α-cristobalite SiO₂(101) with a single-silanol density of 4.9 nm⁻², band of the C-C stretch of CH bonded to two C and Ru (mixed with the bend of CH bonded to two C and Ru; scissor of CH2 bonded to C and Ru; one mode per cell) at the reacting site after the step O-H* + Ru(EtCp)(dmpd) → O-Ru(dmpd)* + EtCpH (dmpd = 2,4-dimethylpentadienyl), simulation cell of 1.6 nm² by PBEsol (remark: the product may have lower forms) → average interatomic distance in the bonds that stretch 1.432 Å